First-principles data

formula & symmetry & system & theory & result \\
\hline
GaCuBeSe$_{3}$ (010) surface & Cm & 3.8 Å thick layer & hybrid DFT (HSE06) & γ$_{surf}$ 0.28 J/m^2 \\
Bi$_{2}$MgBaO$_{5}$ & Immm & - & WC & cell volume per atom 14.9 Å^3/atom \\
AgSrSi & I$\bar{4}$m2 & neutral missing Sr atom (VSr) (next to 8 Ag and 4 Si), 30-atom host supercell & DFT (r2SCAN) & mean outward displacement of first-shell atoms from the defect site 0.051 angstrom; maximum change in position of a host atom 0.134 angstrom \\
Ga$_{4}$V$_{2}$Hf & I4/mmm & - & PET-OMAD-S (machine-learned potential) & cell volume per atom 14.9 Å^3/atom \\